Relaxed structures from a DFT study of these cases:
- N on Si's site with added H near the interface of pseudomorphic Si0.5Ge0.5 on Si(001)
- N on Si's site near the interface of pseudomorphic Si0.5Ge0.5 on Si(001)

They can include metastable forms and reference structures, such as a clean host or a free molecule. Learned potentials proposed many of the starting structures, and made any amorphous part.

A periodic cell (Ge60NSi179, net moment 1 μB), relaxed in HSE06:
240
Lattice="12.174 0 0 0 12.174 0 0 0 33.1968" pbc="T T T"
Ge 7.907 0.598 0.683
Si 11.59 1.82 0.665
Si 3.042 3.022 0.723
Si 6.671 4.268 0.66
Ge 10.344 5.472 0.658
Ge 1.833 6.67 0.707
Si 5.463 7.968 0.679
Ge 9.115 9.164 0.694
Ge 0.627 10.311 0.69
Si 4.266 11.575 0.719
Ge 6.073 6.112 2.047
Ge 0.023 0.022 2.106
Si 3.65 1.208 2.108
Ge 7.245 2.456 2.105
Ge 10.995 3.629 2.095
Si 2.412 4.815 2.108
Ge 9.787 7.319 2.126
Si 1.228 8.497 2.119
Si 4.892 9.766 2.091
Si 8.476 10.964 2.123
Si 1.862 0.616 3.514
Si 5.44 1.791 3.518
Ge 9.124 3.045 3.523
Si 0.625 4.259 3.521
Ge 4.228 5.475 3.5
Ge 7.897 6.732 3.527
Si 11.638 7.88 3.519
Ge 3.056 9.152 3.509
Si 6.679 10.366 3.511
Ge 10.315 11.559 3.509
Si 6.077 0 4.903
Ge 1.222 2.429 4.949
Ge 4.86 3.618 4.95
Si 0.024 6.065 4.891
Si 3.645 7.306 4.904
Si 7.283 8.567 4.899
Ge 10.993 9.702 4.91
Si 2.465 11.007 4.908
Ge 9.721 1.214 4.998
Ge 8.493 4.876 4.972
Si 7.844 0.619 6.336
Ge 1.842 6.66 6.322
Ge 5.471 7.904 6.297
Ge 9.12 9.091 6.33
Ge 0.644 10.423 6.345
Si 4.264 11.6 6.284
Si 11.574 1.817 6.386
Si 3.034 3.057 6.376
Si 6.683 4.219 6.366
Ge 10.394 5.479 6.357
Si 7.261 2.415 7.732
Si 10.992 3.627 7.74
Ge 4.848 9.78 7.71
Ge 8.55 10.991 7.734
Si 0.009 0.044 7.801
Ge 3.655 1.216 7.758
Si 2.462 4.85 7.763
Ge 6.077 6.052 7.768
Si 9.718 7.279 7.771
Ge 1.198 8.523 7.751
Ge 9.131 3.012 9.098
Si 7.92 6.693 9.138
Si 1.819 0.626 9.183
Si 5.483 1.869 9.162
Ge 0.629 4.238 9.18
Si 4.239 5.445 9.174
Ge 11.523 7.9 9.204
Ge 3.031 9.155 9.195
Ge 6.698 10.371 9.162
Si 10.383 11.549 9.156
Ge 8.514 4.87 10.537
Ge 6.11 0.066 10.593
Ge 9.747 1.179 10.578
Si 1.27 2.42 10.603
Si 4.831 3.641 10.558
Si 0.033 6.072 10.593
Ge 3.65 7.267 10.608
Ge 7.311 8.499 10.58
Si 10.914 9.756 10.575
Si 2.399 11.002 10.558
Si 7.939 0.617 12.031
Ge 11.615 1.796 12.01
Si 3.055 3.061 11.993
Ge 6.666 4.22 11.978
Ge 10.368 5.48 11.979
Si 1.811 6.644 12.006
Si 5.489 7.886 11.989
Si 9.122 9.185 11.978
Ge 0.584 10.366 11.966
Ge 4.215 11.609 11.97
Si 3.647 1.262 13.379
Si 7.335 2.419 13.401
Si 2.442 4.864 13.406
Ge 6.055 6.079 13.434
Ge 9.691 7.343 13.386
Ge 1.199 8.492 13.389
Ge 4.887 9.731 13.363
Si 8.561 10.979 13.383
Si -0.001 12.143 13.44
Ge 10.951 3.636 13.453
Ge 1.856 0.6 14.801
Ge 5.481 1.835 14.797
Si 9.088 3.033 14.829
Si 0.639 4.274 14.787
Si 4.223 5.482 14.845
Si 7.908 6.659 14.809
Ge 3.067 9.079 14.826
Ge 6.735 10.379 14.799
Si 10.352 11.551 14.794
Ge 11.51 7.964 14.862
Si 6.076 0.008 16.223
Ge 9.692 1.171 16.232
Ge 1.213 2.461 16.219
Si 4.862 3.676 16.195
Si 8.518 4.86 16.184
Ge 0.02 6.075 16.219
Ge 7.323 8.487 16.216
Si 3.688 7.296 16.267
Si 10.899 9.807 16.268
Ge 2.485 10.928 16.28
Si 6.692 4.27 17.546
Si 11.539 1.825 17.6
Si 3.076 3.052 17.589
Si 10.325 5.462 17.574
Si 1.864 6.705 17.607
Si 0.579 10.354 17.602
Si 7.84 0.535 17.662
Si 5.502 7.96 17.662
Si 9.083 9.176 17.67
Si 4.358 11.538 17.675
Si 3.643 1.209 18.937
Si 7.279 2.439 18.916
Si 10.934 3.654 18.944
Si 2.454 4.867 18.949
Si 6.106 6.084 18.929
Si 9.769 7.314 18.924
Si 1.282 8.549 18.94
Si 12.097 12.16 18.948
Si 5.135 9.815 19.131
Si 8.25 10.871 19.135
Si 1.792 0.589 20.282
Si 5.501 1.724 20.281
Si 9.093 3.077 20.287
Si 0.607 4.261 20.284
Si 4.294 5.443 20.296
Si 7.9 6.808 20.268
Si 11.604 7.929 20.287
Si 3.152 9.156 20.293
N 6.697 10.341 20.291
Si 10.227 11.552 20.298
Si 7.221 8.781 21.439
Si 6.176 11.917 21.444
Si 9.719 1.24 21.642
Si 1.215 2.428 21.634
Si 4.896 3.587 21.639
Si 8.497 4.941 21.628
Si 0.004 6.092 21.639
Si 3.665 7.29 21.637
Si 10.95 9.755 21.634
Si 2.438 10.945 21.64
Si 7.88 0.542 22.918
Si 5.509 7.983 22.91
Si 9.065 9.176 22.911
Si 4.327 11.524 22.91
Si 11.559 1.831 22.989
Si 3.05 3.032 22.983
Si 6.699 4.265 22.984
Si 10.338 5.492 22.982
Si 1.832 6.695 22.991
Si 0.605 10.35 22.991
Si 0.002 0.004 24.345
Si 3.699 1.19 24.292
Si 7.29 2.398 24.294
Si 10.95 3.661 24.34
Si 2.441 4.865 24.339
Si 6.103 6.13 24.293
Si 9.691 7.335 24.294
Si 1.21 8.522 24.344
Si 4.866 9.736 24.335
Si 8.525 10.961 24.34
Si 1.856 0.602 25.669
Si 5.484 1.824 25.685
Si 9.119 3.016 25.673
Si 0.608 4.266 25.695
Si 4.274 5.505 25.67
Si 7.908 6.699 25.689
Si 11.532 7.927 25.673
Si 3.039 9.133 25.696
Si 6.694 10.347 25.693
Si 10.349 11.567 25.704
Si 1.235 2.433 27.037
Si 4.88 3.666 27.032
Si 8.514 4.854 27.035
Si 12.156 6.099 27.042
Si 6.088 0 27.053
Si 9.741 1.216 27.061
Si 3.647 7.307 27.051
Si 7.3 8.521 27.056
Si 10.95 9.74 27.062
Si 2.438 10.962 27.052
Si 7.91 0.607 28.418
Si 11.581 1.825 28.406
Si 3.054 3.057 28.4
Si 6.696 4.256 28.412
Si 10.339 5.469 28.404
Si 1.815 6.705 28.407
Si 5.472 7.909 28.412
Si 9.122 9.131 28.422
Si 0.612 10.354 28.411
Si 4.262 11.569 28.414
Si 0.013 0.005 29.777
Si 3.654 1.227 29.769
Si 7.299 2.429 29.783
Si 10.964 3.649 29.771
Si 2.436 4.878 29.768
Si 6.079 6.081 29.773
Si 9.726 7.295 29.773
Si 1.218 8.533 29.775
Si 4.867 9.737 29.768
Si 8.518 10.96 29.785
Si 1.84 0.611 31.148
Si 5.465 1.831 31.148
Si 9.134 3.036 31.133
Si 0.621 4.255 31.133
Si 4.256 5.481 31.147
Si 7.897 6.694 31.139
Si 11.558 7.916 31.122
Si 3.049 9.135 31.139
Si 6.683 10.349 31.136
Si 10.357 11.574 31.13
Si 9.768 1.222 32.502
Si 1.237 2.436 32.515
Si 4.842 3.65 32.521
Si 8.486 4.852 32.486
Si 0.007 6.091 32.467
Si 3.669 7.32 32.505
Si 7.277 8.522 32.497
Si 10.955 9.745 32.479
Si 2.475 10.961 32.511
Si 6.054 12.166 32.499

A periodic cell (Ge60HNSi179, charge -2), relaxed in r2SCAN:
241
Lattice="12.174 0 0 0 12.174 0 0 0 33.1968" pbc="T T T"
Ge 7.907 0.607 0.695
Si 11.586 1.83 0.679
Si 3.04 3.033 0.733
Si 6.666 4.278 0.677
Ge 10.34 5.483 0.674
Ge 1.829 6.681 0.724
Si 5.461 7.978 0.696
Ge 9.115 9.175 0.71
Ge 0.629 10.325 0.705
Si 4.265 11.584 0.73
Ge 0.024 0.032 2.118
Si 3.649 1.216 2.117
Ge 7.246 2.461 2.114
Ge 10.992 3.636 2.106
Si 2.411 4.823 2.119
Ge 6.07 6.118 2.061
Ge 9.782 7.326 2.139
Si 1.225 8.507 2.133
Si 4.89 9.773 2.104
Si 8.478 10.971 2.134
Si 1.864 0.615 3.522
Si 5.444 1.79 3.522
Ge 9.125 3.043 3.529
Si 0.625 4.258 3.527
Ge 4.228 5.474 3.509
Ge 7.897 6.73 3.535
Si 11.635 7.881 3.526
Ge 3.057 9.149 3.518
Si 6.683 10.363 3.518
Ge 10.32 11.559 3.514
Ge 1.223 2.425 4.949
Si 0.023 6.061 4.894
Si 3.647 7.301 4.91
Si 7.286 8.561 4.905
Ge 10.992 9.699 4.913
Si 2.466 10.999 4.913
Si 6.081 12.169 4.907
Ge 9.726 1.21 4.997
Ge 4.864 3.613 4.951
Ge 8.496 4.871 4.973
Si 7.855 0.604 6.334
Ge 1.846 6.647 6.32
Ge 5.477 7.892 6.298
Ge 9.126 9.08 6.332
Ge 0.647 10.406 6.343
Si 4.27 11.586 6.283
Si 11.58 1.806 6.383
Si 3.039 3.044 6.371
Si 6.691 4.207 6.365
Ge 10.397 5.468 6.358
Ge 3.66 1.2 7.749
Si 7.272 2.397 7.726
Si 10.996 3.612 7.735
Ge 1.203 8.505 7.748
Ge 4.855 9.764 7.708
Ge 8.556 10.976 7.733
Si 0.013 0.025 7.793
Si 2.467 4.834 7.755
Ge 6.086 6.036 7.763
Si 9.723 7.266 7.769
Si 5.492 1.839 9.148
Ge 9.143 2.987 9.091
Si 7.93 6.67 9.133
Si 1.827 0.599 9.169
Ge 0.637 4.216 9.167
Si 4.252 5.419 9.159
Ge 11.532 7.875 9.198
Ge 3.039 9.131 9.185
Ge 6.707 10.346 9.156
Si 10.392 11.527 9.151
Si 4.842 3.608 10.54
Ge 8.525 4.841 10.523
Si 2.409 10.974 10.546
Ge 6.118 0.038 10.582
Ge 9.758 1.154 10.572
Si 1.273 2.39 10.582
Si 0.042 6.043 10.581
Ge 3.665 7.239 10.587
Ge 7.32 8.473 10.572
Si 10.927 9.73 10.564
Si 7.95 0.583 12.017
Ge 11.632 1.765 12.001
Si 3.063 3.014 11.966
Ge 6.681 4.178 11.955
Ge 10.383 5.433 11.964
Si 1.833 6.609 11.981
Si 5.498 7.853 11.973
Si 9.137 9.15 11.964
Ge 0.597 10.338 11.954
Ge 4.227 11.571 11.957
Ge 4.9 9.695 13.346
Si 3.656 1.22 13.36
Si 7.345 2.381 13.384
Si 2.444 4.809 13.367
Ge 6.065 6.032 13.399
Ge 9.712 7.298 13.356
Ge 1.236 8.459 13.356
Si 8.576 10.943 13.366
Si 0.019 12.113 13.432
Ge 10.957 3.592 13.451
Ge 1.882 0.555 14.798
Ge 5.491 1.791 14.77
Si 9.094 2.973 14.826
Si 0.654 4.227 14.77
Si 4.228 5.41 14.791
Si 7.928 6.597 14.759
Ge 11.554 7.906 14.806
Ge 3.084 9.052 14.813
Ge 6.751 10.337 14.776
Si 10.369 11.518 14.778
Ge 9.683 1.109 16.249
Ge 1.22 2.416 16.209
Si 4.866 3.622 16.171
Si 8.528 4.811 16.163
Ge 0.04 6.032 16.192
Si 3.677 7.211 16.191
Ge 7.351 8.422 16.154
Si 10.977 9.749 16.194
Si 6.087 12.143 16.195
Ge 2.528 10.897 16.298
Si 6.704 4.193 17.521
Si 10.35 5.404 17.541
Si 5.503 7.824 17.536
Si 9.179 9.067 17.543
Si 11.545 1.778 17.59
Si 3.085 3.011 17.578
Si 1.876 6.676 17.584
Si 0.604 10.326 17.593
Si 7.818 0.443 17.684
Si 4.423 11.493 17.696
Si 7.273 2.38 18.927
Si 10.946 3.61 18.93
Si 2.462 4.843 18.934
Si 6.122 6.015 18.891
Si 9.818 7.252 18.885
Si 1.336 8.538 18.933
Si 12.07 12.116 18.949
Si 3.649 1.181 18.952
Si 5.256 9.638 19.012
Si 8.262 10.642 19.019
N 6.901 9.709 19.814
Si 7.96 6.659 20.221
Si 1.77 0.592 20.28
Si 5.42 1.933 20.316
Si 9.105 3.021 20.276
Si 0.608 4.255 20.274
Si 4.272 5.523 20.28
Si 11.635 7.917 20.267
Si 3.224 9.194 20.278
Si 10.169 11.484 20.288
H 6.418 11.311 20.955
Si 7.269 8.647 21.262
Si 9.698 1.201 21.643
Si 1.204 2.436 21.639
Si 8.521 4.865 21.628
Si 0.008 6.088 21.633
Si 3.647 7.339 21.635
Si 10.965 9.734 21.627
Si 2.46 10.978 21.638
Si 4.841 3.738 21.671
Si 6.012 0.259 21.813
Si 5.524 8.047 22.847
Si 9.031 9.199 22.847
Si 11.54 1.839 22.983
Si 3.016 3.085 23.006
Si 6.691 4.323 23.003
Si 10.336 5.507 22.98
Si 1.821 6.725 22.991
Si 0.614 10.369 22.979
Si 7.907 0.72 23.081
Si 4.207 11.654 23.061
Si 12.166 0.022 24.346
Si 10.942 3.683 24.347
Si 6.103 6.209 24.279
Si 9.67 7.372 24.27
Si 1.202 8.551 24.346
Si 4.869 9.786 24.319
Si 8.496 10.987 24.323
Si 3.611 1.289 24.405
Si 7.301 2.534 24.415
Si 2.421 4.913 24.359
Si 1.791 0.655 25.737
Si 5.465 1.88 25.736
Si 9.137 3.105 25.748
Si 0.591 4.301 25.712
Si 4.275 5.554 25.667
Si 7.904 6.748 25.694
Si 11.514 7.961 25.665
Si 3.042 9.162 25.689
Si 6.684 10.383 25.702
Si 10.328 11.585 25.693
Si 12.137 6.138 27.049
Si 6.078 0.033 27.069
Si 9.729 1.242 27.067
Si 1.194 2.483 27.087
Si 4.868 3.725 27.062
Si 8.515 4.931 27.082
Si 3.64 7.342 27.059
Si 7.293 8.56 27.068
Si 10.94 9.769 27.063
Si 2.43 10.987 27.059
Si 7.903 0.636 28.432
Si 11.55 1.854 28.44
Si 3.04 3.095 28.422
Si 6.691 4.3 28.438
Si 10.339 5.523 28.442
Si 1.806 6.734 28.412
Si 5.467 7.939 28.424
Si 9.118 9.163 28.434
Si 0.603 10.376 28.417
Si 4.252 11.595 28.427
Si 0.005 0.026 29.791
Si 3.645 1.255 29.782
Si 7.291 2.459 29.796
Si 10.943 3.682 29.796
Si 2.422 4.912 29.788
Si 6.07 6.117 29.798
Si 9.723 7.339 29.803
Si 1.21 8.557 29.787
Si 4.861 9.762 29.783
Si 8.512 10.988 29.799
Si 11.559 7.943 31.148
Si 10.353 11.593 31.148
Si 1.834 0.631 31.161
Si 5.461 1.85 31.16
Si 9.121 3.061 31.157
Si 0.609 4.277 31.152
Si 4.248 5.505 31.167
Si 7.893 6.721 31.162
Si 3.043 9.153 31.153
Si 6.679 10.37 31.151
Si 6.051 0.01 32.513
Si 9.762 1.239 32.517
Si 1.23 2.454 32.528
Si 4.838 3.666 32.534
Si 8.477 4.875 32.508
Si 0 6.109 32.488
Si 3.661 7.338 32.524
Si 7.273 8.544 32.517
Si 10.954 9.766 32.501
Si 2.47 10.979 32.523

A periodic cell (Ge60HNSi179, charge -1, net moment 1 μB), relaxed in r2SCAN:
241
Lattice="12.174 0 0 0 12.174 0 0 0 33.1968" pbc="T T T"
Ge 7.906 0.608 0.694
Si 11.586 1.831 0.678
Si 3.039 3.034 0.732
Si 6.665 4.279 0.676
Ge 10.339 5.484 0.673
Ge 1.828 6.682 0.722
Si 5.46 7.978 0.695
Ge 9.114 9.176 0.709
Ge 0.627 10.326 0.704
Si 4.264 11.585 0.728
Ge 0.022 0.032 2.116
Si 3.648 1.217 2.116
Ge 7.245 2.462 2.112
Ge 10.992 3.638 2.105
Si 2.41 4.824 2.117
Ge 6.069 6.119 2.06
Ge 9.781 7.327 2.137
Si 1.224 8.508 2.13
Si 4.889 9.773 2.102
Si 8.477 10.972 2.132
Si 1.863 0.615 3.52
Si 5.444 1.792 3.521
Ge 9.125 3.043 3.526
Si 0.625 4.259 3.525
Ge 4.228 5.475 3.507
Ge 7.897 6.73 3.534
Si 11.635 7.882 3.524
Ge 3.056 9.149 3.516
Si 6.682 10.364 3.516
Ge 10.319 11.559 3.513
Ge 1.224 2.426 4.947
Ge 4.864 3.615 4.95
Si 0.023 6.063 4.894
Si 3.646 7.302 4.908
Si 7.286 8.562 4.904
Ge 10.991 9.7 4.912
Si 2.465 11 4.911
Si 6.08 12.17 4.906
Ge 9.725 1.211 4.995
Ge 8.497 4.871 4.971
Si 7.854 0.605 6.332
Ge 1.846 6.648 6.319
Ge 5.476 7.892 6.297
Ge 9.125 9.08 6.33
Ge 0.646 10.406 6.342
Si 4.269 11.586 6.282
Si 11.58 1.806 6.38
Si 3.04 3.044 6.369
Si 6.691 4.207 6.362
Ge 10.397 5.468 6.355
Ge 3.66 1.2 7.748
Si 7.272 2.398 7.725
Si 10.997 3.613 7.733
Ge 1.203 8.506 7.746
Ge 4.854 9.764 7.706
Ge 8.555 10.976 7.731
Si 0.012 0.025 7.79
Si 2.468 4.835 7.754
Ge 6.087 6.037 7.76
Si 9.724 7.266 7.766
Si 5.492 1.839 9.147
Ge 9.143 2.988 9.09
Si 7.929 6.67 9.131
Si 10.39 11.527 9.148
Si 1.826 0.599 9.167
Ge 0.638 4.216 9.165
Si 4.252 5.419 9.158
Ge 11.532 7.876 9.196
Ge 3.038 9.131 9.184
Ge 6.706 10.346 9.154
Si 4.843 3.609 10.539
Ge 8.525 4.842 10.522
Si 2.409 10.975 10.544
Ge 6.118 0.037 10.579
Ge 9.758 1.154 10.57
Si 1.273 2.391 10.581
Si 0.042 6.044 10.578
Ge 3.666 7.239 10.584
Ge 7.32 8.473 10.569
Si 10.926 9.731 10.562
Si 7.949 0.583 12.014
Ge 11.632 1.764 11.999
Si 3.063 3.014 11.964
Ge 6.681 4.179 11.952
Ge 10.383 5.433 11.961
Si 1.833 6.61 11.978
Si 5.498 7.853 11.97
Si 9.136 9.15 11.961
Ge 0.595 10.339 11.952
Ge 4.227 11.571 11.954
Ge 4.899 9.696 13.344
Si 3.656 1.22 13.359
Si 7.344 2.382 13.382
Ge 10.958 3.593 13.447
Si 2.444 4.81 13.365
Ge 6.066 6.033 13.397
Ge 9.713 7.298 13.354
Ge 1.235 8.46 13.352
Si 8.575 10.944 13.364
Si 0.019 12.113 13.431
Ge 1.882 0.555 14.798
Ge 5.49 1.792 14.769
Si 9.095 2.974 14.823
Si 0.654 4.227 14.768
Si 4.229 5.411 14.789
Si 7.928 6.598 14.758
Ge 11.555 7.905 14.802
Ge 3.082 9.053 14.81
Ge 6.75 10.336 14.774
Si 10.367 11.518 14.777
Ge 9.683 1.111 16.246
Ge 1.22 2.417 16.206
Si 4.866 3.623 16.169
Si 8.527 4.812 16.161
Ge 0.04 6.033 16.19
Si 3.676 7.213 16.188
Ge 7.351 8.422 16.151
Si 10.977 9.748 16.19
Si 6.087 12.143 16.191
Ge 2.527 10.897 16.296
Si 6.702 4.193 17.519
Si 10.35 5.404 17.538
Si 5.504 7.824 17.533
Si 9.179 9.067 17.539
Si 11.544 1.78 17.587
Si 3.084 3.011 17.576
Si 1.876 6.677 17.582
Si 0.603 10.326 17.59
Si 7.819 0.443 17.68
Si 4.423 11.493 17.694
Si 7.272 2.38 18.926
Si 10.945 3.611 18.928
Si 2.461 4.844 18.932
Si 6.122 6.015 18.89
Si 9.818 7.253 18.883
Si 1.335 8.539 18.931
Si 12.069 12.118 18.947
Si 3.649 1.181 18.95
Si 5.256 9.638 19.011
Si 8.265 10.643 19.015
N 6.903 9.711 19.811
Si 7.959 6.66 20.218
Si 1.769 0.593 20.277
Si 5.42 1.928 20.315
Si 9.104 3.021 20.274
Si 0.607 4.255 20.272
Si 4.271 5.521 20.279
Si 11.634 7.917 20.264
Si 3.222 9.195 20.277
Si 10.169 11.486 20.285
H 6.399 11.294 20.968
Si 7.268 8.648 21.258
Si 9.696 1.202 21.641
Si 1.203 2.437 21.637
Si 8.521 4.866 21.626
Si 0.008 6.089 21.631
Si 3.647 7.34 21.633
Si 10.965 9.736 21.624
Si 2.459 10.98 21.636
Si 4.841 3.735 21.668
Si 6.005 0.255 21.816
Si 5.522 8.049 22.846
Si 9.03 9.202 22.844
Si 11.538 1.839 22.981
Si 3.015 3.085 23.005
Si 6.69 4.323 23.001
Si 10.335 5.507 22.978
Si 1.82 6.726 22.989
Si 0.613 10.37 22.977
Si 7.904 0.719 23.077
Si 4.2 11.657 23.065
Si 12.164 0.024 24.344
Si 10.942 3.683 24.345
Si 6.103 6.21 24.277
Si 9.668 7.373 24.266
Si 1.201 8.552 24.344
Si 4.867 9.788 24.319
Si 8.495 10.988 24.321
Si 3.606 1.293 24.408
Si 7.299 2.534 24.412
Si 2.42 4.914 24.357
Si 1.787 0.657 25.737
Si 5.464 1.882 25.734
Si 9.136 3.105 25.745
Si 0.59 4.302 25.71
Si 4.274 5.554 25.664
Si 7.903 6.749 25.692
Si 11.511 7.963 25.661
Si 3.041 9.163 25.687
Si 6.682 10.384 25.7
Si 10.327 11.586 25.691
Si 12.135 6.14 27.046
Si 6.077 0.035 27.068
Si 9.728 1.243 27.067
Si 1.191 2.485 27.087
Si 4.867 3.726 27.06
Si 8.514 4.931 27.081
Si 3.639 7.344 27.057
Si 7.292 8.561 27.066
Si 10.938 9.771 27.062
Si 2.429 10.988 27.058
Si 7.902 0.637 28.431
Si 11.548 1.856 28.44
Si 3.038 3.097 28.421
Si 6.69 4.301 28.437
Si 10.337 5.524 28.441
Si 1.803 6.736 28.409
Si 5.465 7.94 28.422
Si 9.116 9.164 28.433
Si 0.602 10.376 28.416
Si 4.25 11.596 28.425
Si 0.004 0.027 29.79
Si 3.645 1.257 29.78
Si 7.29 2.461 29.794
Si 10.941 3.684 29.796
Si 2.42 4.913 29.785
Si 6.07 6.118 29.796
Si 9.721 7.34 29.802
Si 1.208 8.558 29.786
Si 4.86 9.764 29.781
Si 8.511 10.989 29.798
Si 11.557 7.944 31.147
Si 6.678 10.371 31.149
Si 10.352 11.593 31.147
Si 1.833 0.631 31.159
Si 5.46 1.851 31.159
Si 9.12 3.062 31.156
Si 0.609 4.278 31.151
Si 4.246 5.506 31.163
Si 7.891 6.722 31.161
Si 3.042 9.154 31.15
Si 6.051 0.011 32.511
Si 9.761 1.241 32.516
Si 1.229 2.454 32.527
Si 4.837 3.668 32.532
Si 8.476 4.876 32.507
Si 12.173 6.11 32.487
Si 3.66 7.339 32.522
Si 7.272 8.545 32.516
Si 10.953 9.767 32.501
Si 2.469 10.98 32.522
